Calculated properties

Within LDA, Ba2AgAs (R-3m, No. 166) (remark: doubtful: it includes the strain energy of another functional's geometry) is found to have an E_form of -0.58 eV/atom.
Within LDA, Zn2Sb2O7 (C2/c) (remark: doubtful: it includes the strain energy of another functional's geometry) is found to have an E_form of -1.58 eV/atom.
Within HSE06, MoPtNi2 (I-4m2, No. 119) (remark: doubtful: it includes the strain energy of another functional's geometry) is found to have an E_form of -0.10 eV/atom.
KHSe (R3m, No. 160) was studied in RPA@r2SCAN (remark: doubtful: it includes the strain energy of another functional's geometry), where its E_form equals -0.82 eV/atom. In the lab, KHSe (R-3m) shows a formation enthalpy of -150 kJ/mol.